DFT results

r2SCAN meta-GGA run on amorphous indium gallium zinc oxide with an atomic ratio of In:Ga:Zn = 5:1:6, O atom (bonded to 2 In and 1 Zn; to 1 In and 3 Zn without the defect; 2.88 Å from the defect) at interstitial H (charge -1; as H on metal; nearest metals Zn at 1.6 Å, Zn at 1.7 Å, In at 2.7 Å, In at 3.4 Å and Ga at 3.6 Å) (remark: such values missed their lab check; a learned potential made the glass; usually not the lowest form at this charge; includes a lasting rearrangement of the glass) finished: ¹⁷O QCC (C_Q) = 3.76 MHz, EFG asymmetry parameter η = 0.87
ωB97M-V//ωB97X-D3(BJ) run on F⁻ production by DEA to gas-phase TiOF with TiO as the neutral fragment (remark: not checked against measurements) finished: minimum energy thermochemically required for the reaction at 0 K = 2.61 eV
PBEsol ΔSCF on r²SCAN+rVV10 geometries run on clean a-InGaZnO4 slab, surface O atom (bonded to Ga, and to Si of the adsorbate; 0.2 Å above the adsorbate-free surface's top heavy atom) beside reacted SiH4 (split into SiH3 (on O) and H (on Ga)), adsorbed at a surface density of 0.86 × 10¹⁴ per cm² (remark: its lab check passed, but had no case like this; one small patch, and a learned potential made the glass; other products may be lower) finished: O 1s XPS binding energy referred to the vacuum level of the surface before adsorption and calibrated to a single measured peak = 536.47 eV, O 1s core-level shift with respect to the substrate line = 0.38 eV
r²SCAN+rVV10 run on CH3F(ads) on clean Ru(0001), molecular adsorbate, areal density 0.99 nm⁻² finished: surface deformation energy = 0.02 eV, molecular deformation energy on adsorption = 0.01 eV, interaction energy of the strained adsorbate and surface in the distortion/interaction analysis = -0.45 eV, ΔEc,nl on adsorption (nonlocal dispersion term) = -0.20 eV, change in vibrational zero-point energy (ZPE) due to adsorption = 0.02 eV, highest harmonic ν̃ of the adsorbate = 3145 cm⁻¹